{"compound": "(11-20)-oriented trigonal NbZnF6 surface", "space_group": "P312, trigonal", "system": "12.5 Å film", "method": "DFT (r2SCAN)", "density of states within about 0.2 eV of the Fermi energy [states/eV per atom]": 1.114}
{"compound": "tetragonal Co5Fe", "space_group": "P4/mmm, tetragonal", "method": "DFT (r2SCAN)", "density of states within about 0.2 eV of the Fermi energy [states/eV per atom]": 0.625, "spin polarization near the Fermi level [%]": -60.70, "maximum site-projected spin moment [μ_B]": 2.892}
{"compound": "tetragonal Zn2Pt2Ba", "space_group": "I4/mmm, tetragonal", "method": "DFT (r2SCAN)", "density of states within about 0.2 eV of the Fermi energy [states/eV per atom]": 0.347}
{"compound": "Ba3Sr", "space_group": "P-6m2", "system": "(11-20) surface, 6.4 Å film", "method": "HSEsol", "density of states within about 0.2 eV of the Fermi energy [states/eV per atom]": 1.461}
{"compound": "(010)-oriented orthorhombic WTaN2 surface", "space_group": "Cmc21, orthorhombic", "system": "8.7 Å film", "method": "DFT (LDA)", "density of states within about 0.2 eV of the Fermi energy [states/eV per atom]": 0.360}
{"compound": "Ni2PtCo2", "system": "(001) film, about 8 Å thick ({110} on the underlying tetragonal axes)", "method": "hybrid DFT (HSE06)", "density of states within about 0.2 eV of the Fermi energy [states/eV per atom]": 0.224, "spin polarization near the Fermi level [%]": 5.92, "maximum site-projected spin moment [μ_B]": 2.532}
{"compound": "2H-VSe2", "space_group": "P63/mmc, hexagonal", "method": "rev-vdW-DF2+SOC", "density of states within about 0.2 eV of the Fermi energy [states/eV per atom]": 0.445, "maximum site-projected spin moment [μ_B]": 0.912, "highest atom-resolved orbital moment mL in absolute value [μ_B]": 0.003}
{"compound": "Ag3Cu2Al3", "space_group": "R3m", "system": "(11-20) surface, 7.1 Å film", "method": "BEEF-vdW", "remark": "doubtful", "density of states within about 0.2 eV of the Fermi energy [states/eV per atom]": 0.336}
{"compound": "Nb2W5", "space_group": "R-3m", "system": "(10-11) surface, 7.6 Å film", "method": "DFT (r2SCAN)", "density of states within about 0.2 eV of the Fermi energy [states/eV per atom]": 0.813}
{"compound": "(10-10)-oriented hexagonal Ga2Ni3Sc surface", "space_group": "P63/mmc, hexagonal", "system": "10.5 Å film", "method": "SCAN+rVV10", "density of states within about 0.2 eV of the Fermi energy [states/eV per atom]": 0.599}
{"compound": "(001)-oriented orthorhombic La2Mg surface", "space_group": "Cmcm, orthorhombic", "system": "8.6 Å film", "method": "HSE12s", "remark": "doubtful: the cells may differ in a second way, such as a distortion that only some of them made, so their differences needn't come from the stated change", "density of states within about 0.2 eV of the Fermi energy [states/eV per atom]": 1.365}
{"compound": "monoclinic V2O3", "space_group": "C2/m, monoclinic", "method": "HISS", "density of states within about 0.2 eV of the Fermi energy [states/eV per atom]": 0.167}
{"compound": "SrNiSi2", "space_group": "R3m", "system": "(11-20) surface, 7.8 Å film", "method": "r2SCAN+rVV10", "density of states within about 0.2 eV of the Fermi energy [states/eV per atom]": 0.491}
{"compound": "(110)-oriented tetragonal Pd4WV surface", "space_group": "P4/mmm, tetragonal", "system": "7.7 Å film", "method": "N12", "density of states within about 0.2 eV of the Fermi energy [states/eV per atom]": 1.027}
{"compound": "tetragonal CuAu4", "space_group": "I4/m, tetragonal", "method": "hybrid DFT (HSE06)", "density of states within about 0.2 eV of the Fermi energy [states/eV per atom]": 0.228}
{"compound": "Ir2CoAl", "space_group": "P3m1", "system": "(11-20) surface, 8.1 Å film", "method": "DFT (r2SCAN)", "density of states within about 0.2 eV of the Fermi energy [states/eV per atom]": 0.793, "spin polarization near the Fermi level [%]": 1.26, "maximum site-projected spin moment [μ_B]": 1.994}